Calculated properties

[r2SCAN meta-GGA] Sn3Rh2 in No. 194: ρ_calc = 9.12 g/cm³, energy relative to competing phases = 43 meV per atom, cohesive energy per atom = 4.50 eV/atom, total density of states (TDOS) at E_F = 0.33 per eV per atom
[r²SCAN+U with independent particles and r²SCAN+U's gap, at long wavelengths] WLuO4 in No. 13: Δn(ω→0) in the IPA = 0.140, index of refraction n(λ → ∞) at the independent-particle level = 2.24
[r2SCAN meta-GGA] ordered MgGeAs1.5P0.5 in No. 5: computed energy band gap = 1.43 eV
[r2SCAN meta-GGA] TlCd3Li6 in No. 11: total magnetic moment per atom = 0.00 μ_B/atom
[r2SCAN meta-GGA] Mg3Au2Zn in P-3m1: spectral width of the hyperbolic region = 0.00 eV, C* (CIE L*C*h) = 0.5, L* value = 95, redness (a*) = 0.00, b* color value (+ yellow, − blue) = 0.0, plasma energy (minimum over polarisation directions) = 7.45 eV
[r²SCAN+rVV10] ordered GaSe0.5S0.5 in No. 164: total (electronic + ionic) dielectric constant = 8.5
[r²SCAN+rVV10] NbTl3S4 in No. 217: ρ_calc = 6.22 g/cm³, energy relative to competing phases = -38 meV per atom, cohesive energy per atom = 4.04 eV/atom
[r²SCAN+rVV10] Bi3LaTe6 in No. 11: lattice thermal conductivity along the most conductive direction at 300 K (BTE, r2SCAN) = 1.23 W/m-K
[BSE on r²SCAN] InBi3O7 in No. 20: oxygen K-edge XANES linear dichroic signal = 2.95 Mb, redshift of the first oxygen K-edge peak from the conduction band onset by the Bethe-Salpeter equation = 0.2 eV
[strained cells' levels (r²SCAN, without spin-orbit coupling)] HfCuRbSe3 in No. 11: electron deformation potential = 1.5 eV
[HSE06 hybrid DFT] Li2CdSnS4 in I-42m: computed smallest direct gap = 3.01 eV [experiment: Li2CdSnS4 (orthorhombic, Pmn21): band gap = 3.26 eV]
[Boltzmann equation in r²SCAN+U, with Mn's mass set to 24] tetragonal spinel manganese orthotitanate, temperature: 300, grain: 50, mass of: Mn, mass: 24.0 (remark: without scattering by spins): Tr(κ_ph)/3 at T = 300 K from the phonon Boltzmann equation at the r2SCAN+U level, with one atomic species assigned a different mass = 7.74 W/m-K, maximum directional κ_lat at T = 300 K from the phonon BTE with r²SCAN+U force constants and an artificial mass for one element = 8.06 W/m-K, lowest directional κ_L at 300 K (r2SCAN+U, phonon BTE, one element's mass altered) = 7.57 W/m-K, ratio of highest to lowest directional lattice thermal conductivity at 300 K from the Boltzmann transport equation with r2SCAN+U and a modified atomic mass for one element = 1.06, average κ_L without isotope scattering at 300 K (r2SCAN+U BTE, one element's mass changed) = 7.75 W/m-K, κ_L along a at 300 K (r2SCAN+U BTE, one element's mass changed) = 7.57 W/m-K
[r2SCAN meta-GGA] GaHf2C in No. 194: V/N = 16.2 Å³/atom
[r²SCAN+rVV10] Hg4TeS3 in R3m: E_f = -0.16 eV/atom
[r2SCAN meta-GGA] Os6Pa2B in No. 225, (110) surface plane: surface energy γ = 2.74 J/m^2
[r2SCAN meta-GGA] T2-molybdenum borosilicide, (102) surface plane: WF = 4.40 eV
[r²SCAN0] GaDy3O6 in No. 36 (remark: 4f moments left out): total magnetic moment per atom = 0.00 μ_B/atom
[r2SCAN meta-GGA] Bi2Ba5O2 in No. 46, (100) surface plane: surface energy γ = 0.41 J/m^2
[r2SCAN meta-GGA] NiAg2F6 in No. 14, (10-2) surface plane: WF = 6.87 eV
[Boltzmann equation in r²SCAN, with Si's mass set to 72.6] TiSi2O6 in No. 15, temperature: 300, grain: 20, mass of: Si, mass: 72.6: Tr(κ_ph)/3 at T = 300 K from the phonon Boltzmann equation at the r2SCAN level, with one atomic species assigned a different mass = 9.95 W/m-K, phonon thermal conductivity κ_ph in the highest-κ direction at 300 K, from the Boltzmann equation with r2SCAN and a modified mass for one element = 13.38 W/m-K, smallest principal component of the lattice thermal conductivity tensor at 300 K from the Boltzmann transport equation with r²SCAN and a modified mass for one element = 8.15 W/m-K, ratio of maximum to minimum directional lattice thermal conductivity at 300 K from the Boltzmann transport equation with r2SCAN and an altered atomic mass for one element = 1.64, κ_lat (avg., isotopically pure, 300 K, r2SCAN-BTE, mass of one element modified) = 10.01 W/m-K, mean relative phonon linewidth at 300 K (BTE, r2SCAN, one element's mass changed) = 1.31 %
[r²SCAN, with independent particles] Ga3ZnMg3 in No. 12, gap: HSE06: layer thickness d (OD = 3, λ = 193 nm) = 61 nm, index of refraction of the film at 193 nm = 0.35, film extinction coefficient at 193 nm = 1.97
[the bands' velocities (r²SCAN, with PBEsol's spin-orbit correction)] W3Ti in No. 71: unscreened plasma frequency (r2SCAN, spin-orbit corrected where applicable) = 5.25 eV
[HSE06 hybrid DFT] Lu2NaF7 in No. 35: computed smallest direct gap = 8.52 eV
[r2SCAN meta-GGA] Sr6CdHfB6O18 in No. 148: G = 42 GPa, E = 108 GPa